First-principles data

Q: What does r²SCAN give for Ni2AsP in P2_1/c, #14?
A: The plasma frequency is 2.71 eV, the root-mean-square Fermi velocity is 3.21 ×10⁵ m/s, the ρλ is 22.8 ×10⁻¹⁶ Ω m², the minimum unscreened plasma frequency is 2.46 eV, the plasma frequency along the direction where it is highest is 2.90 eV and the resistivity–mean free path product along the best axis is 20.2 ×10⁻¹⁶ Ω m².

Task: estimate the r2SCAN+rVV10 result for AgCuCdSiTe4 in I-4, #82.
Answer: electron effective mass m* 0.11 mₑ

Task: estimate the r2SCAN+U result for MgCr7(SO4)12 in P1, #1.
Answer: 3d-projected local density of states at the Fermi level per eV per chromium atom 0.88, 3p-projected local density of states at the Fermi level per eV per sulfur atom 0.004 and 2p-projected local density of states at the Fermi level per eV per oxygen atom 0.17

Q: What does r²SCAN give for LiBa3Os2O9 in P63/mmc?
A: The magnetic moment per atom is 0.2 Bohr magnetons per atom.

Q: What does r2SCAN+rVV10 give for LiCaPaS4 in Imma, #74?
A: The Li–S nearest-neighbor distance is 2.49 angstrom, the Pa–S nearest-neighbor distance is 2.58 angstrom and the Ca–S nearest-neighbor distance is 2.79 angstrom.

Q: What does r²SCAN give for ZrMoGe in Pnma?
A: The theoretical band gap E_g is 0.0 eV.

Q: What does r2SCAN+U give for Ca3Y9Al18CrSiO48 in P1, #1?
A: The m(Cr) is 1.04 μ_B.

Task: estimate the r2SCAN+U+rVV10 result for CsCuCoBr5 in P-1, #2.
Answer: average QTAIM atomic volume of Cs 36.8 Å³, average QTAIM atomic volume of Cu 12.3 Å³, average QTAIM atomic volume of Co 13.8 Å³ and average QTAIM atomic volume of Br 34.4 Å³

Q: What does HSE give for Fe2RhCu in Cmmm?
A: The theoretical band gap E_g is 0.0 eV.

Task: estimate the r²SCAN result for disodium acetylide in Immm, #71.
Answer: number of 2p electrons per carbon atom in filled states 3.3 and occupied C 2p band center relative to the valence band maximum -1.40 eV

Task: estimate the r²SCAN result for Ca2NiPt3As4 in P-4m2, #115.
Answer: average QTAIM atomic volume of Ca 13.7 Å³, average QTAIM atomic volume of Ni 14.6 Å³, average QTAIM atomic volume of Pt 23.0 Å³ and average QTAIM atomic volume of As 18.8 Å³

Q: What does r2SCAN+U+rVV10 give for LiMn3Al2O6(OH)6 in C2/m?
A: The in-plane effective electron mass m*_e,∥ is 2.1 mₑ, the n-type DOS effective mass is 3.9 mₑ, the 300 K effective density of conduction-band states N_C is 2e+20 per cm³, the splitting between the lowest CB and the next like-spin CB is 0.12 eV, the m_h* is 25 mₑ and the in-plane effective mass of holes is 17 mₑ.